Within r²SCAN, hexagonal V4SnGeN2 (P-6m2, hexagonal) is found to have a nearest neighbours (V–N) of 2.03 Å, a nearest neighbours (V–Ge) of 2.67 Å and a nearest neighbours (V–Sn) of 2.87 Å.
Within r²SCAN, tetragonal Zr2CoH5 (P4/ncc, tetragonal) is found to have a nearest neighbours (Co–H) of 1.62 Å, a nearest neighbours (Zr–H) of 2.05 Å and a nearest neighbours (H–H) of 2.08 Å.
tetragonal La2Pt4Ga3Al (P-4m2, tetragonal) was studied in r²SCAN, where its nearest neighbours (Pt–Ga) equals 2.52 Å, its nearest neighbours (Pt–Al) equals 2.56 Å and its nearest neighbours (La–Pt) equals 3.29 Å.
monoclinic Ba3Pr2UAs6 (C2/m, monoclinic) was studied in r2SCAN+rVV10, where its nearest neighbours (U–As) equals 2.80 Å, its nearest neighbours (Pr–As) equals 3.05 Å and its nearest neighbours (Ba–As) equals 3.26 Å.
Sr2InSbO6 (C2/m) was studied in r²SCAN, where its nearest neighbours (Sb–O) equals 1.98 Å, its nearest neighbours (In–O) equals 2.15 Å and its nearest neighbours (Sr–O) equals 2.50 Å.
tetragonal Y5Pt2In (I4/mcm, tetragonal) was studied in r²SCAN, where its nearest neighbours (Y–Pt) equals 2.92 Å and its nearest neighbours (Y–In) equals 3.33 Å.
Within r²SCAN, tetragonal Nb2WCr (P4/mmm, tetragonal) is found to have a nearest neighbours (Nb–Cr) of 2.72 Å and a nearest neighbours (Nb–W) of 2.77 Å.
Within r2SCAN+rVV10, Suzuki-type Na6MgBr8 is found to have a nearest neighbours (Mg–Br) of 2.71 Å and a nearest neighbours (Na–Br) of 2.93 Å.